{"compound": "SnGeTe2", "space_group": "Pm", "system": "interstitial F", "method": "the study of a defect (r2SCAN+rVV10, against HSE06's band edges)", "defect's formation energy in mid-gap, under the growth that favours it [eV]": 0.65, "interstitial's formation energy in mid-gap, from its element [eV]": -2.80}